DFT results

Formula & Space group & Method & States at the Fermi level per eV per atom of its element (Nd 5d) & States at the Fermi level per eV per atom of its element (Fe 3d) & States at the Fermi level per eV per atom of its element (Ge 4s) & States at the Fermi level per eV per atom of its element (Ge 4p) \\
\hline
NdFe2Ge2 & I4/mmm & DFT-r2SCAN & 0.37 & 0.64 & 0.015 & 0.16 \\